## GeSi4C5 in R3m
LDA results
effective mass of electrons: 0.32 m_0